Computed values

According to HSE06 (partly with r2SCAN force constants) + T-matrix and Boltzmann transport, a gallium atom occupying a silicon lattice site (Ga$_\text{Si}$) in 4H-SiC [P6$_{3}$mc, hexagonal] (4H phase, 1×10²⁰ cm⁻³ defects on Si h sites, charge state -1, without free-carrier scattering, orientationally averaged) (remark: the same calculation in r2SCAN missed its lab check on dopants that give free carriers; the defect's scattering is probably a little low; from a small supercell, whose images affect the defect strongly) has a decrease in the lattice contribution to the thermal conductivity at 300 K of 52 % and a defect-induced thermal resistivity at 300 K of 2.3 m K/kW.

According to PBEsol (partly with r2SCAN force constants) + T-matrix and Boltzmann transport, substitutional palladium (Pd$_\text{C}$) in cubic diamond (C) (defect conc. 1E20/cm3, q = -1, 3 unpaired e⁻, excl. free-carrier scattering) (remark: the same calculation in r2SCAN missed its lab check on dopants that give free carriers; leaves out scattering by the defect's spin or reorientation; from a small supercell, whose images affect the defect strongly) has a decrease in the lattice contribution to the thermal conductivity at 300 K of 78 % and a defect-induced thermal resistivity at 300 K of 1.5 m K/kW.

According to HSE06 (partly with r2SCAN force constants) + T-matrix and Boltzmann transport, interstitial Si in wurtzite AlN [P63mc] (charge +4, no free-carrier scattering, 1e20 defects/cm³, averaged over directions) (remark: the same calculation in r2SCAN missed its lab check on dopants that give free carriers; the defect's scattering is probably a little low; rough, as an atom is too loosely held to be harmonic) has a decrease in the lattice contribution to the thermal conductivity at 300 K of 69 % and a defect-induced thermal resistivity at 300 K of 6.6 m K/kW.

According to r2SCAN + T-matrix and Boltzmann transport, C on P's site in zinc-blende InP [F-43m] (charge -1, no free-carrier scattering, 1e20 defects/cm³) (remark: this method missed its lab check on dopants that give free carriers; the defect's scattering is probably a little low) has a decrease in the lattice contribution to the thermal conductivity at 300 K of 36 % and a defect-induced thermal resistivity at 300 K of 8.8 m K/kW.

According to HSE06 (partly with r2SCAN force constants) + T-matrix and Boltzmann transport, substitutional tin (Sn$_\text{Si}$) in diamond cubic Si [Fd-3m, cubic] (electrically neutral, 1x10^20 defects/cc) (remark: the same calculation in r2SCAN missed its lab check) has a decrease in the lattice contribution to the thermal conductivity at 300 K of 55 % and a defect-induced thermal resistivity at 300 K of 6.9 m K/kW.

At the PBEsol (partly with r2SCAN force constants) + T-matrix and Boltzmann transport level, a lanthanum atom occupying a gallium lattice site (La$_\text{Ga}$) in zinc blende GaAs (neutral charge state, relaxed off-site La, defect density 1e20 cm^-3) (remark: the same calculation in r2SCAN missed its lab check; from a small supercell, whose images affect the defect strongly) shows a decrease in the lattice contribution to the thermal conductivity at 300 K of 57 % and a defect-induced thermal resistivity at 300 K of 37 m K/kW.

According to HSE06 (partly with r2SCAN force constants) + T-matrix and Boltzmann transport, a magnesium interstitial (Mg$_\text{i}$) in c-BAs (net charge +2 per defect, number density 1 x 10^20/cm^3, scattering by free charge carriers excluded) (remark: the same calculation in r2SCAN missed its lab check on dopants that give free carriers; from a small supercell, whose images affect the defect strongly) has a decrease in the lattice contribution to the thermal conductivity at 300 K of 89 % and a defect-induced thermal resistivity at 300 K of 4.9 m K/kW.

At the PBEsol (partly with r2SCAN force constants) + T-matrix and Boltzmann transport level, W on Ga's site in wurtzite GaN [P63mc] (charge +3, no free-carrier scattering, 1e20 defects/cm³, averaged over directions) (remark: the same calculation in r2SCAN missed its lab check on dopants that give free carriers; the defect's scattering is probably a little low; from a small supercell, whose images affect the defect strongly) shows a decrease in the lattice contribution to the thermal conductivity at 300 K of 63 % and a defect-induced thermal resistivity at 300 K of 7.5 m K/kW.

At the r2SCAN + T-matrix and Boltzmann transport level, a lanthanum atom occupying an aluminum lattice site (La$_\text{Al}$) in alpha-Al$_{2}$O$_{3}$ (neutral, La relaxed off-center, defect concentration 1 × 10²⁰ cm⁻³, directionally averaged) (remark: this method missed its lab check; may not be converged in the phonon mesh) shows a decrease in the lattice contribution to the thermal conductivity at 300 K of 34 % and a defect-induced thermal resistivity at 300 K of 13 m K/kW.

According to HSE06 (partly with r2SCAN force constants) + T-matrix and Boltzmann transport, interstitial Li in bixbyite In2O3 [Ia-3] (charge +1, no free-carrier scattering, 1e20 defects/cm³) (remark: the same calculation in r2SCAN missed its lab check on dopants that give free carriers; the defect's scattering is probably a little low) has a decrease in the lattice contribution to the thermal conductivity at 300 K of 6.1 % and a defect-induced thermal resistivity at 300 K of 5.1 m K/kW.

According to PBEsol (partly with r2SCAN force constants) + T-matrix and Boltzmann transport, a carbon atom occupying a nitrogen lattice site (C$_\text{N}$) in beta-Si$_{3}$N$_{4}$ (neutral defect with 1 unpaired electron, 2c nitrogen position on the 3-fold axis, 1e20 defects per cm³, direction-averaged) (remark: the same calculation in r2SCAN missed its lab check; leaves out scattering by the defect's spin or reorientation; this method makes the pure crystal's conductivity far too high; a defect's relative effect may be much too large) has a decrease in the lattice contribution to the thermal conductivity at 300 K of 13 %.

According to r2SCAN + T-matrix and Boltzmann transport, interstitial Zn in zinc-blende GaP [F-43m] (charge +2, no free-carrier scattering, 1e20 defects/cm³) (remark: this method missed its lab check on dopants that give free carriers; the defect's scattering is probably a little low) has a decrease in the lattice contribution to the thermal conductivity at 300 K of 63 % and a defect-induced thermal resistivity at 300 K of 16 m K/kW.

At the HSE06 (partly with r2SCAN force constants) + T-matrix and Boltzmann transport level, a vacancy on O's site in zincite (ZnO) (direction-averaged, q = +2, n$_{def}$ = 1e20 cm⁻³, carrier-phonon scattering not included) (remark: the same calculation in r2SCAN missed its lab check on dopants that give free carriers; the defect's scattering is probably a little low; a lower structure may have been missed; this charge state may not be the stable one) shows a decrease in the lattice contribution to the thermal conductivity at 300 K of 42 % and a defect-induced thermal resistivity at 300 K of 14 m K/kW.

According to r2SCAN + T-matrix and Boltzmann transport, Mg on B's site in BN [F-43m] (charge +1, 2 unpaired electrons, no free-carrier scattering, 1e20 defects/cm³) (remark: this method missed its lab check on dopants that give free carriers; the defect's scattering is probably a little low; leaves out scattering by the defect's spin or reorientation; rough, as its spin state depends on the k-points; sensitive to a small gap between the defect's levels) has a decrease in the lattice contribution to the thermal conductivity at 300 K of 56 % and a defect-induced thermal resistivity at 300 K of 1.6 m K/kW.

According to HSE06 (partly with r2SCAN force constants) + T-matrix and Boltzmann transport, a fluorine atom occupying a phosphorus lattice site (F$_\text{P}$) in zinc blende AlP [F-43m, cubic] (1×10²⁰ cm⁻³ defects in the +2 charge state, F displaced from the lattice site on relaxation, without phonon–carrier scattering) (remark: the same calculation in r2SCAN missed its lab check on dopants that give free carriers; the defect's scattering is probably a little low) has a decrease in the lattice contribution to the thermal conductivity at 300 K of 61 % and a defect-induced thermal resistivity at 300 K of 15 m K/kW.

At the r2SCAN + T-matrix and Boltzmann transport level, a lanthanum atom occupying a germanium lattice site (La$_\text{Ge}$) in zinc blende GeSi [F-43m, cubic] (1×10²⁰ cm⁻³ of off-center lanthanum in the -1 charge state, interstitial-like with an adjacent vacancy, ordered host model, no scattering by free electrons or holes) (remark: this method missed its lab check on dopants that give free carriers; the real, disordered material conducts heat much less well; rough, as an atom is too loosely held to be harmonic) shows a decrease in the lattice contribution to the thermal conductivity at 300 K of 83 % and a defect-induced thermal resistivity at 300 K of 39 m K/kW.